| Compound | Symmetry | System | Theory | Maximum distance from Ga to its first-shell neighbors [Å] | Volume change [%] |
|---|---|---|---|---|---|
| Sn₂Ga₆Cu₃Ca₃Si | C2, no. 5 | at 6 GPa | r2SCAN meta-GGA | 2.647 | -7.180 |